{"formula": "BaGe2NiRu", "sg": "I-4m2", "case": "(100) slab, t_film = 8.1 Å", "xc": "DFT (LDA)", "near-Fermi-level density of states (DOS, window half-width ≈ 0.2 eV) [states/eV per atom]": 0.591}
{"formula": "Ca2Mn2NP2", "sg": "C2/m", "case": "(010) slab, t_film = 3.7 Å", "xc": "DFT-HSE06", "near-Fermi-level density of states (DOS, window half-width ≈ 0.2 eV) [states/eV per atom]": 0.138}
{"formula": "NbW", "sg": "Fd-3m", "case": "(111) slab, t_film = 7.4 Å", "xc": "DFT-r2SCAN", "near-Fermi-level density of states (DOS, window half-width ≈ 0.2 eV) [states/eV per atom]": 1.054}
{"formula": "NbRu3Ta2", "sg": "P4/mmm", "xc": "DFT-r2SCAN", "near-Fermi-level density of states (DOS, window half-width ≈ 0.2 eV) [states/eV per atom]": 0.629}
{"formula": "Al5LaY4", "sg": "P4/mmm", "case": "(101) slab, t_film = 10.6 Å", "xc": "DFT-r2SCAN", "near-Fermi-level density of states (DOS, window half-width ≈ 0.2 eV) [states/eV per atom]": 0.652}
{"formula": "Ca3GaMg2", "sg": "Cmmm", "case": "(010) slab, t_film = 16.1 Å", "xc": "DFT-r2SCAN", "near-Fermi-level density of states (DOS, window half-width ≈ 0.2 eV) [states/eV per atom]": 0.635}
{"formula": "Ge2Ta3", "sg": "P4/mbm", "case": "(100) slab, t_film = 6.8 Å", "xc": "DFT-PBEsol", "near-Fermi-level density of states (DOS, window half-width ≈ 0.2 eV) [states/eV per atom]": 0.905}
{"formula": "Mn2Ga2Si", "case": "(0001) film, about 10 Å thick (on the ordered crystal's own axes)", "xc": "SOGGA", "near-Fermi-level density of states (DOS, window half-width ≈ 0.2 eV) [states/eV per atom]": 0.562, "spin polarization near the Fermi level [%]": 5.71, "maximum atom-resolved spin moment [μB]": 2.790}
{"formula": "Ta2WS5Se", "sg": "Cm", "case": "sheet, 2 layers", "xc": "r2SCAN+rVV10", "near-Fermi-level density of states (DOS, window half-width ≈ 0.2 eV) [states/eV per atom]": 0.540}
{"formula": "GeNiTa2", "sg": "P21/m", "xc": "DFT-PBEsol", "near-Fermi-level density of states (DOS, window half-width ≈ 0.2 eV) [states/eV per atom]": 0.746}
{"formula": "CaLaZn", "sg": "I4mm", "xc": "DFT-HSE06", "near-Fermi-level density of states (DOS, window half-width ≈ 0.2 eV) [states/eV per atom]": 0.787, "mean carrier speed at the Fermi energy [10⁵ m/s]": 3.174}
{"formula": "IrPZr", "sg": "Pnma", "case": "(100) slab, t_film = 16.2 Å", "xc": "optB88-vdW", "near-Fermi-level density of states (DOS, window half-width ≈ 0.2 eV) [states/eV per atom]": 0.341}
{"formula": "ordered Ta3W0.5Mo0.5", "sg": "I4/mmm", "case": "(100) slab, t_film = 6.9 Å", "xc": "r2SCAN+SOC", "near-Fermi-level density of states (DOS, window half-width ≈ 0.2 eV) [states/eV per atom]": 1.189}
{"formula": "LaPdSn2", "sg": "Cmcm", "case": "(100) slab, t_film = 11.2 Å", "xc": "DFT-HSE06", "near-Fermi-level density of states (DOS, window half-width ≈ 0.2 eV) [states/eV per atom]": 0.517}
{"formula": "CaFeNiSi2", "sg": "I-4m2", "case": "(100) slab, t_film = 9.7 Å", "xc": "DFT-PBEsol", "near-Fermi-level density of states (DOS, window half-width ≈ 0.2 eV) [states/eV per atom]": 0.686, "spin polarization near the Fermi level [%]": -5.87, "maximum atom-resolved spin moment [μB]": 1.816}
{"formula": "GeTa2", "sg": "Pnma", "case": "(100) slab, t_film = 13.6 Å", "xc": "DFT (LDA)", "near-Fermi-level density of states (DOS, window half-width ≈ 0.2 eV) [states/eV per atom]": 0.560}
{"formula": "Co3Ni2Pd", "sg": "P-6m2", "case": "(11-20) slab, t_film = 5.1 Å", "xc": "DFT-PBEsol", "near-Fermi-level density of states (DOS, window half-width ≈ 0.2 eV) [states/eV per atom]": 1.368, "maximum atom-resolved spin moment [μB]": 1.986}
{"formula": "CuGa2LaPt4", "sg": "R-3m", "case": "(11-20) slab, t_film = 4.2 Å", "xc": "BEEF-vdW", "remark": "doubtful", "near-Fermi-level density of states (DOS, window half-width ≈ 0.2 eV) [states/eV per atom]": 0.502}
{"formula": "Fe5Pd4Pt", "sg": "P4/mmm", "xc": "DFT-r2SCAN", "near-Fermi-level density of states (DOS, window half-width ≈ 0.2 eV) [states/eV per atom]": 0.618, "spin polarization near the Fermi level [%]": -59.55, "maximum atom-resolved spin moment [μB]": 3.279}
{"formula": "IrRu5", "sg": "P-62m", "case": "(10-10) slab, t_film = 4.0 Å", "xc": "DFT-HSE06", "remark": "doubtful", "near-Fermi-level density of states (DOS, window half-width ≈ 0.2 eV) [states/eV per atom]": 1.002}
{"formula": "Ni2RhSc3", "sg": "P4/mmm", "case": "(110) slab, t_film = 4.4 Å", "xc": "r2SCAN+rVV10", "remark": "doubtful", "near-Fermi-level density of states (DOS, window half-width ≈ 0.2 eV) [states/eV per atom]": 0.691}
{"formula": "CLa5S4", "sg": "I4/m", "xc": "DFT-r2SCAN", "near-Fermi-level density of states (DOS, window half-width ≈ 0.2 eV) [states/eV per atom]": 0.426}
{"formula": "FLaPRh", "sg": "P4/nmm", "xc": "SG4", "near-Fermi-level density of states (DOS, window half-width ≈ 0.2 eV) [states/eV per atom]": 0.393}
{"formula": "GaLa6Sb2", "sg": "P-62m", "xc": "HISS", "near-Fermi-level density of states (DOS, window half-width ≈ 0.2 eV) [states/eV per atom]": 0.941}